Co2ScTi in P4/mmm was studied in r2SCAN meta-GGA, where its ε′(633 nm) equals 12 and its Im(ε) at 633 nm equals 19. Within r2SCAN meta-GGA, SrMg2Ag3 in P6/mmm is found to have an ε′(633 nm) of -15 and an Im(ε) at 633 nm of 4.4. Within r2SCAN meta-GGA, Y2MgAu4Zn3 in P-4m2 is found to have an ε′(633 nm) of -12 and an Im(ε) at 633 nm of 8.1. Within r2SCAN meta-GGA, Pd8Sb2Ti in C2/m is found to have an ε′(633 nm) of 0.96 and an Im(ε) at 633 nm of 27. Within r2SCAN meta-GGA, AlSc2Sn2 in Immm is found to have an ε′(633 nm) of 0.59 and an Im(ε) at 633 nm of 17. CuNi4Sc5 in P4/mmm was studied in r2SCAN meta-GGA, where its ε′(633 nm) equals -1.1 and its Im(ε) at 633 nm equals 6.0. LuOsB4 in Pbam was studied in r2SCAN meta-GGA, where its ε′(633 nm) equals 9.0 and its Im(ε) at 633 nm equals 12. GaInLa in Imma was studied in r2SCAN meta-GGA, where its ε′(633 nm) equals 3.0 and its Im(ε) at 633 nm equals 15. B4Mn3 in Immm was studied in r2SCAN meta-GGA, where its ε′(633 nm) equals 1.1 and its Im(ε) at 633 nm equals 20. Ba2Ga5Zn3 in Ibam was studied in r2SCAN meta-GGA, where its ε′(633 nm) equals -2.1 and its Im(ε) at 633 nm equals 20. Within r2SCAN meta-GGA, Ag2Zn5Ga4 in C2/m is found to have an ε′(633 nm) of -30 and an Im(ε) at 633 nm of 27. Bi2Pd in Fm-3m was studied in r2SCAN+rVV10, where its ε′(633 nm) equals -7.6 and its Im(ε) at 633 nm equals 22. Within r2SCAN meta-GGA, Si2Tc2Th in I4/mmm is found to have an ε′(633 nm) of 2.1 and an Im(ε) at 633 nm of 13. Within r2SCAN meta-GGA, InSn in P4/mmm is found to have an ε′(633 nm) of -42 and an Im(ε) at 633 nm of 24. Within r2SCAN meta-GGA, Cu8ZnIn3 in R3m is found to have an ε′(633 nm) of -17 and an Im(ε) at 633 nm of 20. AlSiZr in Cmcm was studied in r2SCAN meta-GGA, where its ε′(633 nm) equals 5.8 and its Im(ε) at 633 nm equals 25.